According to RPBE//rev-vdW-DF2, dissociation of adsorbed H2 into 2 adsorbed H on Ru(0001) precovered with 1.9 hexafluoroacetylacetonate per nm² (1.59 nm² cell, hfac: hexafluoroacetylacetonate) (remark: not checked against measurements) has a ΔE_rxn (species adsorbed separately) of -0.92 eV.